| compound | symmetry | method | static dielectric constant ε0 |
|---|---|---|---|
| Sc(C2H3O3N2)(OH)F | Cc | DFT-HSE06 | 6.4 |
| SrCN2 | Pnnm | HSEsol | 7.6 |